* (112̄0) trigonal CrRu₃Si₂ surface in P3̄m1, trigonal: r2SCAN meta-GGA work function 4.69 eV
* (011) orthorhombic ordered Sn₀.₈Ge₀.₂ surface in Imma, orthorhombic: r2SCAN meta-GGA work function 4.68 eV
* CrMn2Co3B3 in Pmma, (311) surface: r2SCAN meta-GGA work function 4.75 eV
* (011̄3) trigonal ordered Ba₀.₅Sr₀.₅Ge₂ surface in P3̄m1, trigonal: r2SCAN meta-GGA work function 2.88 eV